DFT results

Task: estimate the PBEsol on HSE06 geometries result for boron substituting for aluminum adjacent to yttrium substituting for aluminum (B_Al–Y_Al) in wurtzite aluminum nitride (charge +1, spin 1/2, about Cs symmetry, nucleus: N with 1 B at 1.46 Å, 2 Al at 1.91 to 1.92 Å and 1 Y at 2.22 Å, 3.31 Å from the atom with the most spin).
Answer: ¹⁴N isotropic hyperfine coupling constant 0.63 MHz, ¹⁴N anisotropic hyperfine constant b (A∥ = a + 2b) 1.43 MHz, e²Qq/h (¹⁴N) 0.93 MHz and atomic spin population (Voronoi partitioning) 0.026 electrons

Q: What does ωB97X-D3(BJ) give for the product complex of the gas-phase protolysis Nb((CH3)3CN)(N(CH3)2)3 + CH3OH → Nb((CH3)3CN)(N(CH3)2)2(CH3O) + HN(CH3)2 (singlet spin state)?
A: The r(Nb–N) of the scissile bond is 2.42 Å, the Nb-N Mayer bond order (bond broken by the reaction) is 0.31, the r(H–O) of the scissile bond is 2.54 Å, the H-O Mayer bond order (bond broken by the reaction) is 0.00, the separation of the niobium and oxygen atoms between which the reaction forms a bond is 1.98 Å and the Mayer bond order of the Nb–O bond formed in the reaction is 0.79.

Task: estimate the HSE06 result for chlorine substituting for oxygen adjacent to niobium substituting for zirconium (Cl_O–Nb_Zr) in monoclinic zirconia (#14) (charge -1, spin 1/2, on the O site with 3 Zr at a mean 2.09 Å, about C1 symmetry, nucleus: Zr with 7 O at 2.11 to 2.31 Å, 3.02 Å from the atom with the most spin) (remark: hardly checked against measurements for such a metal; the isotropic part is numerically unsure by about 3 MHz; the isotropic part lacks core polarization).
Answer: ⁹¹Zr hyperfine interaction tensor eigenvalue closest to zero -2.78 MHz, ⁹¹Zr hyperfine interaction tensor eigenvalue of second-largest magnitude -7.94 MHz and zirconium-91 principal hyperfine coupling (largest in magnitude) -10.3 MHz

Task: estimate the HSE06 result for tin substituting for gallium adjacent to a gallium vacancy (Sn_Ga–V_Ga) in beta-gallium oxide (charge 0, spin 1, on the Ga site with 4 O at a mean 1.84 Å and the Ga site with 4 O at a mean 1.84 Å, about C2h symmetry, nucleus: O with 2 Ga at 1.98 Å, with the most spin, mean of 2 alike).
Answer: ¹⁷O principal hyperfine coupling constant (smallest in magnitude) 44.4 MHz, ¹⁷O HFC principal value Aii (second largest in magnitude) 45.6 MHz, ¹⁷O principal hyperfine coupling constant (largest in magnitude) -159 MHz and A_iso^core(¹⁷O) 58.2 MHz

Q: What does r2SCAN give for diffusion of the Se_Si-V_Si complex in β-silicon carbide (path: the lowest for long-range travel, charge +1) (remark: not checked against measurements)?
A: The migration energy Em at ΔV/V0 = -1.5% (hydrostatic) is 6.371 eV, the migration energy Em at ΔV/V0 = +1.5% (hydrostatic) is 5.930 eV, the minimum hopping barrier among orientations at ε_biaxial = -2% in the (001) plane is 6.517 eV, the minimum hopping barrier among orientations at ε_biaxial = +2% in the (001) plane is 5.611 eV, the lowest migration barrier over all orientations with uniaxial stress along [110] giving -1% strain is 6.313 eV and the lowest migration barrier over all orientations with uniaxial stress along [110] giving +1% strain is 6.060 eV.

Q: What does r2SCAN give for a Ga atom (bonded to 4 O; 3.51 Å from the defect) at an O vacancy with one H 2.4 Å away (charge -1; as H on metal; the missing O was bonded to 1 In and 2 Ga; the metals nearest to the vacant site are Ga at 1.3 Å, In at 1.9 Å, Ga at 2.2 Å, Ga at 3.6 Å and In at 3.6 Å) in In-Ga-O in the amorphous phase (In:Ga at. ratio 1:1) (remark: not checked against measurements; a learned potential made the glass; metals trap two of the electrons, and in HSE06 such forms are almost never as stable as charge +1; without the cell's charged background, about 0.2 eV higher per unit of positive charge; with the core hole its sign may differ)?
A: The Ga 1s XPS binding energy shift (initial-state approximation) referenced to the mean of all Ga sites in the defect-free film is 0.17 eV and the initial-state Ga 1s core-level binding energy shift relative to the same atom in the defect-free structure is 0.19 eV.

Task: estimate the ωB97M-V/SMD//B3LYP-D4 with no outer waters and a literature proton hydration energy result for the protolytic equilibrium [Zn(C₂H₆O₇P₂)(H₂O)₄] ⇌ [Zn(C₂H₅O₇P₂)(H₂O)₄]⁻ + H⁺ in aqueous medium (ligand, in any protonation state: 1-hydroxyethane-1,1-diphosphonate) (remark: this method missed its lab check; the method's mean absolute error on like measurements is 4.1 log units).
Answer: pK_a at 25 °C 4.8 and standard molar Gibbs energy of reaction at 25 °C 27.5 kJ/mol

Task: estimate the HSE06 result for carbon substituting for oxygen adjacent to gallium substituting for aluminum (C_O–Ga_Al) in sapphire (alumina) (charge -1, spin 1/2, about C1 symmetry, nucleus: O with 3 Al at 1.85 to 1.93 Å and 1 Ga at 1.94 Å, 3.01 Å from the atom with the most spin).
Answer: ¹⁷O principal hyperfine coupling constant (smallest in magnitude) -6.49 MHz, ¹⁷O HFC principal value Aii (second largest in magnitude) -6.57 MHz, ¹⁷O principal hyperfine coupling constant (largest in magnitude) -14.3 MHz and A_iso^core(¹⁷O) 1.84 MHz